Simulation summary

Within PBEsol, TiSi2O6 (space group C2) (-1% biaxial strain in the (100) plane) (remark: without LO-TO splitting) is found to have a highest-frequency Γ mode without LO–TO splitting of 1084 cm⁻¹. HfTa3CN3 (space group Amm2) was studied in PET-OMat-S (machine-learned potential), where its lowest zone-center optical phonon frequency (negative if imaginary) equals 99.02 cm⁻¹. Within PBEsol, In2YAlN4 (space group Pm) is found to have an average electron effective mass of 0.14 m_e. Mo3AlC2 MAX phase was studied in PBE (remark: doubtful: it includes the strain energy of another functional's geometry), where its heat of formation equals -0.08 eV atom⁻¹. Within r²SCAN, In5AlAs6 (space group Cm) (-1.5% uniaxial deformation along [100]) is found to have a d_max from In to its first coordination shell of 2.676 angstrom and a mean lateral strain ε_lat of 0.385 %. AgIn (space group P3m1) was studied in PBE, where its cell volume per atom equals 21.9 Å^3/atom. Within GW (G0W0 from PBE), tin dioxide (space group P42/nmc) is found to have a calculated bandgap energy of 2.08 eV. Measurements on SnO2 (P42/mnm) find a band gap of 3.5 eV (approximate). Within HSE06@PBE, LiInSe2 (space group Pna21) (-3% biaxial strain in the (010) plane) is found to have a calculated bandgap energy of 2.55 eV. In the lab, unstrained LiInSe2 (orthorhombic, Pna21) shows a band gap of 2.86 eV (direct). BaSnF6 (space group R-3) was studied in HSE06@PBE, where its calculated Eg (direct) equals 7.875 eV. Within PBE, wurtzite aluminum phosphide (space group P63mc) (with the lattice vectors of GaP) is found to have an εs of 10.5. In experiments on unstrained AlP (zincblende, F-43m), the static permittivity is 9.8. HfSi3C4 (space group P3m1) (at 3 GPa) was studied in PBE, where its directionally averaged hole effective mass (harmonic mean) equals 0.395 m_e. VMoSSeTe2 (space group P3m1) was studied in SCAN, where its density of states N(E) averaged over approximately EF ± 0.4 eV equals 0.200 states/eV per atom, its spin polarization near the Fermi level equals -19.43 % and its maximum site-projected spin moment equals 1.019 Bohr magnetons.